Si-Br scission by OH⁻ (aq., Si(SiH3)3-Br cluster for post-halogen-etch Si), no-adduct direct mechanism, +1 explicit H2O, 1 M etchant by ωB97M-V/SMD//B3LYP-D4 (remark: this method missed its lab check; the change with temperature is unreliable; rough, as its top isn't a saddle; with so few waters the barrier may be far off) -> maximum Gibbs energy rise from the reactants or any minimum to a later transition state at 80 °C 36.3 kJ mol⁻¹, per-bond log10 TST rate (rate in s⁻¹) for 1 M etchant at T = 80 °C 7.5
clean GaSb(110), reaction SiH4(g) → SiH3* + H* (dissociative adsorption; SiH3 goes to the Ga atom and H to the Sb atom) at two bonded surface atoms (bare Ga and bare Sb), 1.58 nm² cell by r2SCAN+rVV10 -> ΔZPE‡ (transition state minus adsorbed state) -0.08 eV, ZPE(TS) − ZPE(separated reactants) -0.05 eV, ΔE_ZPE of adsorption, prior to reaction 0.03 eV, ZPE(product) − ZPE(separated reactants) -0.02 eV
amorphous In-Ga-Zn oxide (In:Ga:Zn = 4:1:1), O atom (neighbours Ga at 1.83 Å (which has 3 O), In at 2.16 Å (5 O), In at 2.20 Å (6 O); 4.43 Å from the defect) at an O vacancy holding one H (charge 0; as H on metal; the missing O was bonded to 3 In; nearest metals In at 1.9 Å, In at 2.3 Å, In at 2.8 Å, In at 3.1 Å and Ga at 3.1 Å) by LAK on r2SCAN geometries (remark: a learned potential made the glass; the structure isn't a minimum in HSE06; this form is never the stable one in HSE06) -> s-orbital spin population in the atom's PAW sphere 0.006 electrons, on-site p spin magnetisation within the PAW radius 0.081 electrons
acidic hydrolysis of the SiC or SiCO cluster model Si(OH)3-CH2Si(OH)3 at its Si–C bond by H3O⁺ in the aqueous phase, 1 M etchant, +3 explicit H2O, dissociative route by r2SCAN-D4/SMD//B3LYP-D4 (remark: this method missed its lab check; probably too high, as the hydronium must stay beside the bond) -> Gibbs free energy of the reactant complex relative to the separated reactants at 25 °C 21.9 kJ mol⁻¹, relative Gibbs free energy of transition state 1 (H transfer, 25 °C, separated reactants = 0) 143.6 kJ mol⁻¹, IM1 Gibbs energy minus the sum of the isolated reactant Gibbs energies (bond unbroken, T = 25 °C) 121.0 kJ mol⁻¹, free energy of the second transition state (Si–C bond breaking and hydrogen transfer) relative to the isolated reactants at 25 °C 137.2 kJ mol⁻¹, ΔG(separated reactants → intermediate 2) at 25 °C (bond cleavage with no replacement) 124.9 kJ mol⁻¹, Gibbs free energy of the product complex relative to the separated reactants at 25 °C -60.4 kJ mol⁻¹
trinickel silicide (Pm-3m), one extra Si atom, having replaced one Ni by kick-out, that Ni pushed off its site by PBEsol + dilute-defect thermodynamics (remark: not checked against measurements; may not be converged with the cell's size) -> effective energy of formation of the defect at low temperature, stoichiometric crystal 4.52 eV
bare C54-phase TiSi2(001), surface Ti atom (bonded to 8 Si, and to C of the adsorbate; 0.1 Å below the adsorbate-free surface's top heavy atom; one of 2 alike) beside reacted CF2 (split into CF (on Si and Ti) and F (on Ti)), adsorbate coverage of 0.64 per nm² by PBEsol ΔSCF on r2SCAN+rVV10 geometries (remark: its lab check passed, but had no case like this; the thin slab distorts; the surface is metastable, as it has a lower form; other products may be lower) -> Ti 2p3/2 relative binding energy (substrate line set to zero) 0.40 eV
a-InZnO (In:Zn = 1:5), O atom (bonded to 1 In and 2 Zn; 3.74 Å from the defect) at interstitial H (charge +1; as a hydroxyl; nearest metals Zn at 2.4 Å, Zn at 2.5 Å, Zn at 2.5 Å, Zn at 2.6 Å and In at 2.7 Å) by r2SCAN (remark: not checked against measurements; a learned potential made the glass; without the cell's charged background, about 0.2 eV higher per unit of positive charge; with the core hole its sign may differ) -> O 1s BE shift (initial state only) vs. mean O BE of the defect-free film -0.38 eV, ΔEB(O 1s, initial state) with respect to the same site in the defect-free cell 0.07 eV
(2×1) Si0.5Ge0.5(100) with one hydrogen atom chemisorbed on each atom of the surface dimers, etch step (*Ge)2(*SiH)Ge• + F2(g) → (*Ge)2(*SiH)GeF + F(g) (the dangling bond taking F from F2), 1.22 nm² surface cell by r2SCAN+rVV10 (remark: this method missed its lab check on barriers; no saddle was found; one random arrangement of the alloy; other bonds change too; semilocal DFT tends to lower or remove radicals' barriers) -> ΔE_overall (maximum of later-state minus earlier-state energy, incl. desorption) 3.63 eV
reaction Co(acac)2(g) + 2 SiH4(g) → CoSi2(s) + 6/5 CH2CCCCH2(g) + 4 CO(g) + 43/5 H2(g), acac: acetylacetonate by rev-vdW-DF2 (remark: this method missed its lab check, putting depositions too far uphill) -> reaction energy without zero-point or thermal corrections 8.81 eV, free energy of reaction, ΔGr, at 200 °C and a partial pressure of 1 bar for each gas 0.22 eV, free energy of reaction, ΔGr, at 300 °C and a partial pressure of 1 bar for each gas -1.26 eV, free energy of reaction, ΔGr, at 400 °C and a partial pressure of 1 bar for each gas -2.76 eV
HfO2-on-SiO2 dielectric stack on the (001) surface of silicon, Hf atom (bonded to 6 O at 1.98 to 2.44 Å; 2.5 Å from the defect's centre; 1.3 Å into the amorphous HfO2 from the SiO2/HfO2 interface nearest the channel's upper face) at an O vacancy (charge 0; 0.1 Å into the amorphous HfO2 from the SiO2/HfO2 interface nearest the channel's upper face) in a stack by HSE06 ΔSCF (remark: atoms' shifts narrowly missed their lab check; one small model of the interface; includes a wider rearrangement of the stack; atoms move off their sites; without the defect, a final state kept from drawing electrons into an empty level; a final state kept from drawing electrons into an empty level; the frozen core made Hf's shifts 21% too large in test molecules) -> EB(Hf 4f, with defect) − EB(Hf 4f, same atom without defect) 0.34 eV
amorphous In-Ga oxide (In:Ga = 2:1), Ga atom (bonded to 5 O; 2.29 Å from the defect) at an O vacancy (charge 0; the missing O was bonded to 2 In and 2 Ga; nearest metals In at 1.8 Å, Ga at 1.8 Å, In at 2.1 Å, Ga at 2.3 Å and Ga at 3.7 Å) by HSE06 on r2SCAN geometries (remark: such values missed their lab check; a learned potential made the glass) -> ⁷¹Ga quadrupolar coupling constant C_Q 17.2 MHz
bare Al(111), band of the skeletal bend at CH bonded to Al and two C (mixed with the skeletal bend at CH bonded to two C; one mode per cell) at the reacting site after the step RuCp2 → Ru(C5H5)* + C5H5*, 1.1 nm² cell by r2SCAN+rVV10 (remark: the product may have lower forms) -> contrib. of named motion to band 54 %